First-principles data

Nitrogen at an interstitial site in baddeleyite (zirconium dioxide) (charge 0, spin 1/2, about C1 symmetry, nucleus: O with 3 Zr at 2.05 to 2.13 Å, 3.68 Å from the atom with the most spin) was studied in PBEsol on HSE06 geometries (remark: this charge is never the stable one), where its isotropic ¹⁷O hyperfine coupling a equals -2.42 MHz, its axial ¹⁷O hyperfine coupling b (A∥ = a + 2b) equals -2.12 MHz, its quadrupole coupling eQVzz/h of ¹⁷O equals -0.74 MHz and its net spin on the atom (in its Voronoi cell) equals 0.013 electrons.
Within LAK, Li2Ga (space group Cmcm) (r2SCAN structure, axes c < a < b) is found to have a mean Fermi velocity of 9.63 ×10⁵ m/s.
Within r2SCAN+rVV10, wurtzite GaN with Mg on 16.7% of the cation sites and Ti on 16.7% of the cation sites (stress-free, one quasi-random Ga32Mg8Ti8N48 cell, lowest unconstrained path found for polarization reversal in 48 formula units) is found to have a volume per cation site (at the transition state) of 23.76 Å³, a c/a ratio (at the transition state) of 1.602 and a calculated band gap (at the transition state) of 1.79 eV.
Si₂* dissociation to 2 Si* on Mo(321) was studied in harmonic transition-state theory on rev-vdW-DF2 (remark: this method missed its lab check on barriers; an adsorbate's atoms are at most weakly bonded to each other), where its log10 of the forward rate constant in s⁻¹ (200 °C) equals 9.0, its log10 of the forward rate constant in s⁻¹ (300 °C) equals 9.6 and its log10 of the forward rate constant in s⁻¹ (400 °C) equals 10.1.
Within HSE06 on r2SCAN geometries, an In atom (bonded to 6 O; 2.58 Å from the defect) at an O vacancy holding two H (charge +2; as one H on metal and a hydroxyl; the missing O was bonded to 3 In and 1 Zn; nearest metals In at 2.0 Å, In at 2.5 Å, In at 2.6 Å, Zn at 2.6 Å and In at 3.6 Å) in amorphous In-Ga-Zn oxide (In:Ga:Zn = 5:1:3) (remark: such values missed their lab check, which had only other elements; a learned potential made the glass) is found to have a quadrupole coupling C_Q of ¹¹⁵In of -142 MHz.
Within hybrid DFT (HSE06), Hf_Mo–V_Se complex in free-standing monolayer 2H-MoSe₂ is found to have a most stable charge with Fermi level in mid gap of -1 e, a highest stable charge of 0.00 e and a lowest stable charge of -2 e.
Within r2SCAN+rVV10//rev-vdW-DF2, SiH₂OCH(CH₂N(CH₃)₂)(CH₃) adsorbed on the nickel-terminated (100) surface of δ-phase Ni₂Si (indexed with b < a < c) (remark: the same calculation in rev-vdW-DF2 missed its lab check) is found to have a formation energy (against CH4(g), NH3(g), H2O(g), SiH4(g) and H2(g)) of 1.11 eV.
the gas-phase dissociative ionization e⁻ + SiMe2(NEt2) → SiMe2⁺ + NEt2 + 2 e⁻ was studied in CCSD(T)//ωB97X-D3(BJ) (remark: not checked against measurements), where its thermochemical threshold energy at 0 K equals 10.74 eV.
A Ga atom (bonded to 4 O; 3.34 Å from the defect) at interstitial H (charge +1; as a hydroxyl; nearest metals In at 2.6 Å, In at 2.7 Å, Ga at 2.8 Å, In at 2.8 Å and Ga at 2.9 Å) in amorphous oxide of In and Ga in the atomic ratio 1:1 was studied in HSE06 on r2SCAN geometries (remark: such values missed their lab check; a learned potential made the glass), where its quadrupole coupling C_Q of ⁷¹Ga equals -10.6 MHz.
One He atom in a-C:H with 36 at.% H (modeled as C₉₆H₅₄) (at the minimum-energy site of one simulation cell, centre 2.65 Å from the closest atom of the guest-free glass, closest contact He···H = 2.65 Å) was studied in r2SCAN+rVV10 (remark: not checked against measurements; the glass is a bond-switching model), where its solution energy (from the free gas, negative if bound) equals -0.04 eV and its zero-point correction to the solution energy equals 0.01 eV.
the reaction EtCpH* → (EtCp)* + H* on Co(0001) (EtCpH: 1-ethylcyclopentadiene) was studied in harmonic transition-state theory on optB88-vdW//rev-vdW-DF2 (remark: the same calculation in rev-vdW-DF2 missed its lab check on barriers), where its log10 of the forward rate constant in s⁻¹ (200 °C) equals 10.6, its log10 of the forward rate constant in s⁻¹ (300 °C) equals 11.1, its log10 of the forward rate constant in s⁻¹ (400 °C) equals 11.4, its log10 of the backward rate constant in s⁻¹ (300 °C, per site at unit coverages) equals 4.9 and its log10 of the reaction probability per collision from the gas (300 °C) equals 0.0.
An In atom (bonded to 5 O; to 6 O without the defect; 2.37 Å from the defect) at an O vacancy holding one H (charge +1; as H on metal; the missing O was bonded to 3 In and 1 Ga; nearest metals Ga at 1.9 Å, In at 2.2 Å, In at 2.4 Å, In at 2.5 Å and Ga at 3.4 Å) in amorphous 2:1:2 indium-gallium-zinc oxide was studied in DFT (r2SCAN) (remark: such values missed their lab check, which had only other elements; a learned potential made the glass; the sign means little, as η is near 1), where its quadrupole coupling C_Q of ¹¹⁵In equals 121 MHz and its field-gradient asymmetry η equals 0.97.
Ge-Ge scission by H2O(l) (Ge model cluster: Ge(OH)₃-GeH₃) (direct reaction in pure water with no adduct, 3 more waters included explicitly, alternative to the lowest route found) was studied in PBE0-D3(BJ)/SMD//B3LYP-D4 (remark: this method missed its lab check; ωB97M-V's barriers for Ge and SiGe are far above those from measured etch rates), where its Gibbs energy barrier at 25 °C (largest rise from the reactants or any minimum reached first) equals 148.8 kJ/mol.
An O atom (bonded to 2 In and 2 Zn; to 3 In and 1 Zn without the defect; 3.67 Å from the defect) at interstitial H (charge +1; as a hydroxyl; nearest metals Zn at 2.4 Å, In at 2.5 Å, Ga at 2.6 Å, Ga at 2.9 Å and In at 2.9 Å) in amorphous 3:1:2 indium-gallium-zinc oxide was studied in DFT (r2SCAN) (remark: not checked against measurements; a learned potential made the glass; includes a lasting rearrangement of the glass; without the cell's charged background, about 0.2 eV higher per unit of positive charge; with the core hole its sign may differ), where its initial-state O 1s binding-energy shift (relative to its element's mean in the defect-free film) equals 0.36 eV and its initial-state O 1s binding-energy shift (relative to the same atom without the defect) equals 0.29 eV.
The reaction [C5H4N]* + MoO2Cl2 → Cl* + [C5H4N]MoO2Cl* at a full inhibitor layer of pyridine (bound by pyridine → C5H4N* + ½ H2; 4.7 per nm²) on bare Cu(111) slab (supercell area 1.48 nm², p_gas = 10 Pa) was studied in transition-state theory on optB88-vdW//r2SCAN+rVV10 (remark: not checked against measurements; from a constrained structure, not a true saddle; the adsorbed precursor is ionized, so this holds only at about one per cell; with estimated vibrations), where its log10 of the rate constant of the reaction from the adsorbed state in s⁻¹ (400 °C) equals -1.2.
polar orthorhombic (Pca21) HfO2 with Pb on 9.38% of the cation sites and compensating vacancies on 4.69% of the O sites (stress-free, one quasi-random Hf29Pb3O61 cell, uniform polarization reversal with the polar and spacer layers swapping roles) was studied in r2SCAN+rVV10, where its volume per cation site (at the transition state) equals 33.96 Å³ and its calculated band gap (at the transition state) equals 3.44 eV.